Computed values

AlF₂(NH₂)(g) dissociating to AlF₂(g) and NH₂(g) was studied in r2SCAN-D4//ωB97X-D3(BJ) (remark: not checked against measurements), where its BDE(0 K) equals 4.35 eV.
Within rev-vdW-DF2, AlClF₂ adsorbed on the Al/Ir termination of IrAl(110) (remark: this method missed its lab check) is found to have an Ead (negative = bound) of -2.21 eV and a ΔE_form (ref. Al(s), HCl(g), HF(g), H₂(g)) of -5.69 eV.
Within ωB97M-V//ωB97X-D3(BJ), the gas-phase dissociation Nb(NMe2)⁺ → Nb + NMe2⁺ (remark: not checked against measurements; a ground state's spin is unsure; the ion is taken intact, though it has a lower isomer) is found to have a ΔE_diss(0 K) of 6.22 eV.
Within HSE06 on r2SCAN geometries, an O atom (bonded to 1 In, 1 Ga and 1 Zn; 2.47 Å from the defect) at an O vacancy (charge 0; the missing O was bonded to 2 In and 2 Zn; nearest metals Zn at 1.8 Å, In at 1.9 Å, Zn at 2.2 Å, In at 2.5 Å and In at 2.9 Å) in amorphous In-Ga-Zn oxide (In:Ga:Zn = 2:1:2) (remark: such values missed their lab check; a learned potential made the glass; it may ionize in a larger cell) is found to have a C_Q(¹⁷O) of -2.58 MHz.
Within rev-vdW-DF2, a single magnesium atom substituted into the titanium lattice 4.5 Å beneath the (0001) face (remark: magnetic, but relaxed without spin) is found to have a Δz of Mg from the topmost clean-surface atoms (positive outward) of -4.46 Å, a Mg displacement from the ideal lattice site of 0.06 Å, a Mg–Ti NN distance of 2.91 Å, a Mg Bader charge of 1.30 e and a largest host-lattice atomic displacement u_max of 0.08 Å.
Within LAK on r2SCAN geometries, a metal with a share of the trapped electrons at an O vacancy holding one H (charge -1; with two electrons trapped on metals) in non-crystalline In-Zn oxide of metal composition In:Zn = 1:1 (remark: such values missed their lab check, which had only other elements; a learned potential made the glass; most sites may ionize in a larger cell; some sites aren't minima in HSE06; most sites are probably less stable than at charge +1) is found to have a mean magnitude of the ¹¹⁵In quadrupolar coupling constant C_Q over 8 sites where that atom is In of 271 MHz, a ¹¹⁵In C_Q magnitude (min. of 8 In sites) of 56 MHz, a largest absolute ¹¹⁵In quadrupole coupling constant C_Q among 8 sites where the atom is In of 533 MHz and a standard deviation (1σ) of the magnitude of the ¹¹⁵In quadrupolar coupling constant C_Q over 8 In sites of 145 MHz.
Within r2SCAN-D4//ωB97X-D3(BJ), the gas-phase DEA channel Ti(OH)₃ + e⁻ → Ti(OH)₂ + OH⁻ (remark: not checked against measurements) is found to have a thermochemical threshold Eth(0 K) of 3.50 eV.
N on O's site in amorphous In-Ga-Zn oxide (In:Ga:Zn = 3:1:1) (mean over sites) was studied in HSE06 (remark: a learned potential made the glass; not checked against measurements, and a related check on crystals missed), where its (+/-) CTL above the VBM equals 1.72 eV.
Within RPBE//r2SCAN+rVV10, the removal of one surface atom as LaF3(g) on rearranged hydroxylated hexagonal La₂O₃(0001) surface with OH groups, after substitution of F for 5.0 OH per nm² (lateral cell area of 1.20 nm²) (remark: not checked against measurements; an upper bound) is found to have a lowest removal energy found among the sites, with any ligands supplied by the surface of 3.67 eV.
Within r2SCAN, 1T-TiTe₂ (r2SCAN-relaxed structure) (remark: without dispersion, so weakly bound layers or chains may lie too far apart; the lattice has imaginary phonons at 295 K in one or more functionals) is found to have a product of bulk resistivity and electron mean free path for current along a, with constant mean free path of 27.8 ×10⁻¹⁶ Ω m², a (ρ₀λ)_c, constant mean free path of 198 ×10⁻¹⁶ Ω m² and a ρ×λ figure of merit (constant mean free path, from the isotropic average of the conductivity tensor) of 39.0 ×10⁻¹⁶ Ω m².
AlCl₃ adsorbed on Si(110)-(1×1)-H with monolayer H termination of the top Si atoms (adsorbed as the whole molecule, 0.80 per square nanometre) was studied in HSE06-D3//r2SCAN+rVV10 (remark: not checked against measurements), where its adsorption energy using one-half the total energy of free Al₂Cl₆ as the zero equals -0.09 eV.
Within transition-state theory on HSE06-D3(BJ)//r2SCAN+rVV10, tetrakis(dimethylamido)titanium adsorbed on a full inhibitor layer of bis(dimethylamino)dimethylsilane (bound by SiMe2(NMe2)2 + H* → SiC4H12N* + C2H7N; 2.0 per nm²) on amorphous TiO₂ surface with an OH density of 4.1 nm⁻² (lateral cell area: 1.46 nm²) (remark: not checked against measurements; one patch of a glass that a learned potential made; with estimated vibrations) is found to have an Arrhenius activation energy for molecular desorption (250 °C) of 0.88 eV, a lg(k_des/s⁻¹), molecular desorption, T = 150 °C of 8.4, a lg(k_des/s⁻¹), molecular desorption, T = 250 °C of 10.4 and a lg(k_des/s⁻¹), molecular desorption, T = 350 °C of 11.7.